Calculated properties

crystal, system, functional, remark, "log10 of the equilibrium fractional coverage by the intact molecule at 250 °C, ignoring reactions"
"Si0.5Ge0.5(100)-(2×1), with one Cl on each dimer atom", "SiCl4 adsorbed, 1.22 nm² cell, gas at 10 Pa", transition-state theory on r²SCAN+rVV10, not checked against measurements; one random arrangement of the alloy, -9.7
bare Mo(110), "tris(tert-butoxy)(hydroxy)silane adsorbed on a full inhibitor layer of aniline (bound by aniline → C6H6N* + ½ H2; 2.6 per nm²), less one molecule per cell,, 1.54 nm² cell, gas at 10 Pa", transition-state theory on r²SCAN+rVV10, not checked against measurements; with estimated vibrations, -2.6
amorphous Al2O3 with 7.2 F per nm², "bis(ethylcyclopentadienyl)ruthenium adsorbed on a full inhibitor layer of (dimethylamino)trimethylsilane (bound by SiMe3(NMe2) → SiMe3(NMe2)*; 0.9 per nm²), 1.11 nm² cell, gas at 10 Pa", transition-state theory on optB88-vdW//r²SCAN+rVV10, not checked against measurements; crowded by its periodic images; one patch of a glass that a learned potential made; the slab has a lower form; with estimated vibrations, -1.5
amorphous HfO2 with 6.7 OH per nm², "tetraisopropoxohafnium adsorbed on a full inhibitor layer of (dimethylamino)trimethylsilane (bound by SiMe3(NMe2) + H* → SiC3H9* + C2H7N; 2.5 per nm²), 1.19 nm² cell, gas at 10 Pa", transition-state theory on HSE06-D3(BJ)//r²SCAN+rVV10, not checked against measurements; crowded by its periodic images; one patch of a glass that a learned potential made; with estimated vibrations, -5.5